DFT results

orthorhombic Ca1 O4 V2 (Cmcm) by LDA (remark: not the ground state; doubtful: it includes the strain energy of another functional's geometry) → formation energy -2.91 eV/atom